DFT results

We ran HSE06 on interstitial Cu at the Σ19 (331)[1-10] symmetric tilt grain boundary in diamond-cubic Si (charge state 0, one solute atom per 0.97 nm²) (remark: not checked against measurements) and found that its minimum segregation energy over all sites, relative to an interstitial site in bulk Si (negative if bound) is -0.41 eV.